{"formula": "diamond (C)", "case": "substitutional oxygen dopant neighboring a lattice vacancy, charge 0, spin 1, about C3v symmetry, nucleus: C with 4 C at 1.54 to 1.55 Å, 2.45 Å from the atom with the most spin, mean of 6 alike", "xc": "r2SCAN on HSE06 geometries", "remark": "in a test radical the isotropic part was over 25% off the all-electron value", "isotropic ¹³C hyperfine coupling a [MHz]": 15.6, "axial ¹³C hyperfine coupling b (A∥ = a + 2b) [MHz]": 2.04}
{"formula": "3C-SiC", "case": "native carbon interstitial, 3C polytype, charge 0, spin 1, about D2d symmetry, nucleus: C with 1 C at 1.37 Å and 2 Si at 1.78 Å, part of the defect and with the most spin, mean of 2 alike", "xc": "r2SCAN on HSE06 geometries", "remark": "in a test radical the isotropic part was over 25% off the all-electron value", "isotropic ¹³C hyperfine coupling a [MHz]": 46.3, "axial ¹³C hyperfine coupling b (A∥ = a + 2b) [MHz]": 28.9}